gaseous ZrCl2 by PBE0-D3(BJ) (remark: a ground state's spin is unsure) -> energy of the broken-symmetry singlet relative to the triplet 16.4 kJ/mol
gaseous Ru(iPr-amd)2, iPr-amd: N,N'-diisopropylacetamidinato by PBE0-D3(BJ) -> energy of the broken-symmetry singlet relative to the triplet 34.0 kJ/mol
gaseous NiCl2(NHMe2) by r2SCAN-D4//PBE0-D3(BJ) -> energy of the broken-symmetry singlet relative to the triplet 38.4 kJ/mol
gaseous MoOCl2 by ωB97M-V//PBE0-D3(BJ) -> energy of the broken-symmetry singlet relative to the triplet 25.7 kJ/mol